[r2SCAN] Ga2ScInO6 (R3): Debye temperature from elastic wave velocities = 564.4 K
[LDA] ordered HgS0.5Te0.5 (R3m), (11-20) surface plane, film thickness 6.5 Å: average nearest-neighbor distance ⟨dNN⟩ = 2.545 angstrom, separation of the film's two opposite outermost atomic planes = 4.976 angstrom, separation of the closest pair of atoms = 2.445 angstrom
[PBEsol] MgO2 (R-3m): lattice constant a = 3.170 angstrom, c-axis length = 10.39 angstrom
[r2SCAN+rVV10] SnGe (C2/m), (100) surface, 5.4 Å film (remark: doubtful): density of states N(E) averaged over approximately EF ± 0.2 eV = 0.434 states/eV per atom